Computed values

With DFT-r2SCAN, we obtain for MnGa2Se4 (space group I-42m) a shear modulus of 21 GPa and a Young's modulus of 54 GPa.
Calculations on RuTeSe (space group P2₁3, no. 198) with DFT-r2SCAN yield a shear modulus of 90 GPa and a Young's modulus of 221 GPa.
Calculations on LiCo(PO₄)(OH) (space group P-1, no. 2) with r2SCAN+U yield a shear modulus of 81 GPa and a Young's modulus of 197 GPa.
Calculations on TlY₅Te₄ (space group I4/m, no. 87) with DFT-r2SCAN yield a shear modulus of 34 GPa and a Young's modulus of 87 GPa.
Calculations on ScHf₅N₆ (space group C2/m, no. 12) with DFT-r2SCAN yield a shear modulus of 174 GPa and a Young's modulus of 431 GPa.
With DFT-r2SCAN, we obtain for SrIr₆B₄ (space group P6/mmm, no. 191) a shear modulus of 111.7 GPa and a Young's modulus of 289 GPa.
Calculations on NaPrTe₂ (space group Fd-3m, no. 227) with r2SCAN+rVV10 yield a shear modulus of 20 GPa and a Young's modulus of 50 GPa.
With DFT-r2SCAN, we obtain for CuMnHfS₄ (space group Imma, no. 74) a shear modulus of 34 GPa and a Young's modulus of 89 GPa.
Calculations on scheelite GdVO₄ with DFT-r2SCAN yield a shear modulus of 61 GPa and a Young's modulus of 162 GPa.
With DFT-r2SCAN, we obtain for SrAl₉ZrO₁₅(BO₃) (space group P6₃/m, no. 176) a shear modulus of 125 GPa and a Young's modulus of 312 GPa.
Calculations on Ti₅TaN₆ (space group C2/m, no. 12) with DFT-r2SCAN yield a shear modulus of 194 GPa and a Young's modulus of 481 GPa.
Calculations on HfSiTe (space group P4/nmm, no. 129) with r2SCAN+rVV10 yield a shear modulus of 43 GPa and a Young's modulus of 103 GPa.